DFT results

Hf6InN(11-20) [R-3, no. 148] (t_film = 12.6 Å) was studied in r²SCAN, where its theoretical energy band gap equals 0.00 eV. MgAuSb [F-43m, no. 216] was studied in HSE06, where its theoretical energy band gap equals 0.00 eV. Sc3Si5 [P31m, no. 157] was studied in AM05, where its D(E) averaged from about 0.4 eV below to about 0.4 eV above EF equals 0.360 states/eV per atom. Within r²SCAN, MnCo2(010) [Cmcm, no. 63] (t_film = 6.3 Å) (remark: doubtful) is found to have a net magnetization of 2.30 μ_B/atom. Within PET-OMat-S (machine-learned potential), In2GaAs2Sb [Pm, no. 6] is found to have an incompressibility of 46 GPa. Within HSE06, TiPd(010) [P2_1/m, no. 11] (t_film = 9.0 Å) is found to have a work function Φ of 4.04 eV. Ba2RuO2Se2(010) [C2/m, no. 12] (t_film = 4.0 Å) was studied in r²SCAN, where its ionization potential equals 3.62 eV. CaMgSb2 [Pmmn, no. 59] was studied in HSE06 (remark: doubtful: the k-points may have missed a band edge, or a crossing of bands), where its theoretical widest gap in the density of states around EF equals 0.248 eV and its theoretical HOMO-LUMO gap equals 0.248 eV.